a mean-field microkinetic model on r²SCAN+rVV10//rev-vdW-DF2 (worse than guessing on published processes) predicts that thermal ALD of Ni2Si on Ni-terminated δ-Ni2Si(100) (axes b < a < c) from Ni(Me-amd)2, then SiCl4, then H2 (doses: 10 Pa for 2 s then 100 Pa for 10 s then 100 Pa for 10 s, with 5 s purges, Me-amd: N,N'-dimethylacetamidinate) (remark: this model missed its lab check; growth from the precursor alone may be false; the precursor already loosens a ligand as it lands; the model has no sink for the precursor's carbon, so any that stays limits growth; unlimited, CVD-like growth from an endless supply of gas, off the film's composition, with solid Si3N4 favoured) has a net Ni growth per cycle at 200 °C of 15000 atoms/nm² and a net Si growth per cycle at 200 °C of 0.57 atoms/nm². PBEsol ΔSCF on r²SCAN+rVV10 geometries gives an O atom (bonded to H and C, and to La of the surface; donating an H bond to O) of intact adsorbed acetylacetone (enol) on hexagonal La2O3(0001) hydroxylated to 10.0 OH groups/nm² (adsorption density 0.83 nm⁻²) (remark: its lab check passed, but had no case like this; one of several forms of this termination; the surface is metastable, as it has a lower form; at best metastable, as a reacted form is lower; a bond of the surface opens; a little less sure, as it converged slowly) a BE(O 1s) relative to E_vac of the surface prior to adsorption (single-line experimental calibration) of 535.65 eV.